First-principles data

According to MACE-MPA-0 (machine-learned potential), Zr3TaC2 [C2/m] (remark: doubtful: the cells may differ in a second way, such as a distortion that only some of them made, so their differences needn't come from the stated change) has a relative energy vs. P-3m1 ordering of 7.027 meV atom⁻¹.
At the r2SCAN-L level, SnPt3Te8 [C2/m] (remark: doubtful: it includes the strain energy of another functional's geometry) shows a relative energy vs. P-3m1 ordering of 8.097 meV atom⁻¹.
At the WC level, Ag2InGaO4 [P312] shows a relative energy vs. P-3m1 ordering of -23.06 meV atom⁻¹.
At the r²SCAN level, LiScTe2 [Pnnm] shows a relative energy vs. P-3m1 ordering of 39.54 meV atom⁻¹.
According to RPA@r2SCAN, ordered Al0.5Ga0.5N [R-3m] has a relative energy vs. P-3m1 ordering of 6.967 meV atom⁻¹.